When PtSeSO<sub>8</sub> in No. 8 is calculated with rVV10 (remark: doubtful: it relaxed to a cell whose proportions differ from the given one's by over 8%), the bulk modulus is 21 GPa. When SrFe2Sb2 in P-3m1 (on the lattice of SrMn2Sb2) is calculated with MS-B86bl (remark: doubtful: it relaxed to a cell whose proportions differ from the given one's by over 8%), the net moment is 1.27 μB per atom. When CsLiHgS<sub>2</sub> in No. 119 is calculated with r2SCAN, the energy of formation is -1.05 eV per atom. We ran r2SCAN on Au<sub>4</sub>AgIn in No. 12 ([001] axis strained uniaxially by -1.6%) and found that its longest distance from Ag to its first shell of neighbours is 3.060 Å and its mean transverse strain is 0.707 %. When LuLaN<sub>2</sub> in No. 166 is calculated with PBEsol, the shear modulus (Hill average) is 97.49 GPa, the Young's modulus (Hill average) is 240.6 GPa, the elastic constant C11 is 262.0 GPa, the elastic constant C12 is 80.14 GPa, the elastic constant C13 is 92.01 GPa and the elastic constant C33 is 311.8 GPa. When AgZnSn in No. 186 is calculated with LDA, the volume is 21.7 Å³ per atom. We ran PET-MAD-S 1.6 (machine-learned potential) on MgYPdGa in No. 216 and found that its volume is 19.4 Å³ per atom. We ran r2SCAN on SnSi<sub>2</sub>Ge<sub>3</sub> in No. 8 (biaxially strained by -1% in the (001) plane) and found that its lowest optical phonon at the zone centre (negative if imaginary) is 70.38 cm⁻¹. When KLi<sub>2</sub>As in No. 160 is calculated with PBEsol, the bulk modulus is 21 GPa. When BaPb<sub>2</sub>O<sub>3</sub> in No. 15 is calculated with MACE-MPA-0 (machine-learned potential), the elastic Debye temperature is 164.4 K. We ran HSE06 on Ca<sub>2</sub>Pd<sub>3</sub>Ag in No. 166 and found that its calculated band gap is 0.00 eV. We ran PBEsol on Mg<sub>2</sub>InHf<sub>3</sub>Ir<sub>6</sub> in No. 71 and found that its volume is 16.1 Å³ per atom.